W2Ta2Se7Te [Pm]
functional: LDA
average DOS within approximately ±0.4 eV of the Fermi level: 0.451 states/eV per atom

ThB₁₂ (thorium boride) [Fm-3m, No. 225], (111)-plane biaxial strain: +1.2%
functional: r²SCAN
average DOS within approximately ±0.4 eV of the Fermi level: 0.126 states/eV per atom
E(ε) − E(0): 4.587 meV/atom
average in-plane stress (tensile positive): 7.069 GPa

Hf₃VCN₃ [Amm2, No. 38], spin-polarized, FM
functional: LDA
average DOS within approximately ±0.4 eV of the Fermi level: 0.416 states/eV per atom
spin polarisation of the electronic states near the Fermi level: 1.48 %
maximum spin magnetic moment on a single atom: 0.127 μB

Mo₃ReS₅Se₃ [Cm, No. 8], under biaxial strain of +2.4% in the (100) plane, other dimensions fixed
functional: PBE+D3(BJ)
remark: doubtful
average DOS within approximately ±0.4 eV of the Fermi level: 0.275 states/eV per atom

CuAu-I-type MnNi
functional: PBE
average DOS within approximately ±0.4 eV of the Fermi level: 0.814 states/eV per atom
maximum spin magnetic moment on a single atom: 3.391 μB

CoWP (cobalt tungsten phosphide) [Pnma, No. 62], (001)-plane biaxial strain: +0.5%
functional: PBE
remark: doubtful: the average over energy may be far from the value at the Fermi level itself, and can even change the other way
average DOS within approximately ±0.4 eV of the Fermi level: 0.632 states/eV per atom

GeSi₆C₇ [R3m, No. 160]
functional: rev-vdW-DF2
average DOS within approximately ±0.4 eV of the Fermi level: 0.205 states/eV per atom

Co₃NiSi₈ (cobalt nickel silicide) [R-3m, No. 166]
functional: r²SCAN
average DOS within approximately ±0.4 eV of the Fermi level: 0.247 states/eV per atom

BaPbFeBiO₆ [F-43m, No. 216], spin-polarized, FM
functional: PBEsol
remark: doubtful
average DOS within approximately ±0.4 eV of the Fermi level: 0.202 states/eV per atom
spin polarisation of the electronic states near the Fermi level: -69.34 %

Tl₄AgInH₈ (thallium silver indium hydride) [Cmmm, No. 65]
functional: PBE
average DOS within approximately ±0.4 eV of the Fermi level: 0.210 states/eV per atom

ordered MoSe₀.₇₅Te₁.₂₅ [Pm, No. 6], (001)-plane biaxial strain: +1%
functional: PBE
average DOS within approximately ±0.4 eV of the Fermi level: 0.352 states/eV per atom

Ti2CdSi [Pmmm]
functional: PBE+rVV10L
average DOS within approximately ±0.4 eV of the Fermi level: 0.869 states/eV per atom